DFT results

Compound & Symmetry & System & Theory & Remark & Result \\
\hline
GaH$_{2}$(AsH$_{3}$)⁺ formation from gas-phase GaH$_{3}$(AsH$_{3}$) (e⁻ + GaH$_{3}$(AsH$_{3}$) → GaH$_{2}$(AsH$_{3}$)⁺ + H + 2e⁻) & - & - & B2GP-PLYP-D3(BJ)//ωB97X-D3(BJ) & not checked against measurements & thermochemical threshold energy at 0 K 9.26 eV \\
the gas-phase dissociative electron attachment e⁻ + cyclohexene → C6H9 (SMILES [CH]1C=CCCC1) + H⁻ & - & - & CCSD(T)//ωB97X-D3(BJ) & not checked against measurements & thermochemical threshold energy at 0 K 2.85 eV \\
amorphous Ga-Zn oxide (Ga:Zn = 1:2) & - & O atom (neighbours Ga at 1.93 Å (which has 4 O), Zn at 1.98 Å (4 O), Zn at 2.12 Å (5 O), Ga at 2.18 Å (5 O); H at 2.29 Å; 2.29 Å from the defect) at interstitial H (charge 0; as H on metal; nearest metals Zn at 1.7 Å, Ga at 1.9 Å, Ga at 2.7 Å, Zn at 2.9 Å and Ga at 2.9 Å) & HSE06 on r2SCAN geometries & a learned potential made the glass; the structure isn't a minimum in HSE06; this form is never the stable one in HSE06 & net s spin on the atom (in its PAW sphere) 0.007 electrons; net p spin on the atom (in its PAW sphere) 0.189 electrons \\
monoclinic hafnium(IV) oxide & #14 & As-on-O substitution, O site with 4 Hf ligands, mean bond length 2.20 Å, net spin moment 0 μB when the charge is +5 and 1 μB when it is +4, metastable geometry at charge +5 & DFT (r2SCAN) & it has rearranged away from the named sites; one charge is never the lowest (negative U); an unsure charge correction; from an extrapolated curve; such barriers missed their lab check, and real ones can be far lower & classical capture barrier from the configuration-coordinate curves (electron capture at charge +5) 0.30 eV \\
MgO & Fm-3m & vacancy of Mg next to interstitial H, charge 0, spin 1/2, about C4v symmetry, nucleus: Mg with 6 O at 2.04 to 2.15 Å, 2.14 Å from the atom with the most spin, mean of 4 alike & DD-PBE0 on HSE06 geometries & HSE06, which gave the structure, may spread the hole too far; the isotropic part lacks core polarization & isotropic ²⁵Mg hyperfine coupling a 2.04 MHz; axial ²⁵Mg hyperfine coupling b (A∥ = a + 2b) -0.25 MHz \\
H2S adsorbed on bare β-Mo2N(001) & - & coverage 0.69 per nm², intact & r2SCAN+rVV10 & the surface is metastable, as it has a lower form; at best metastable, as a reacted form is lower in r2SCAN+rVV10; a bond of the surface opens & shortest bond from adsorbate S to surface Mo 2.49 Å; largest change in S-H bond length on adsorption 0.023 Å \\
indium mononitride & - & Ru interstitial & r2SCAN with HSE06 band edges & a lower state may be missing; a further charge may be stable; a charge may not be stable; this method missed its lab check & highest stable charge 4 e \\
O vacancy in the vicinity of the a-InGaZnO$_{4}$/a-SiO$_{2}$ interface (model no. 2) & - & distance to interface 2 = 0.5 Å, in a-InGaZnO$_{4}$, nearest neighbors 2 × In, 1 × Si & hybrid DFT (HSE06) & one site in one model & net spin moment (charge state +1) 1 μB; shortest distance across the vacancy, Si-In (charge state +1) 3.84 Å; largest Hirshfeld spin of one atom, on Si (charge state +1) 0.57 μB \\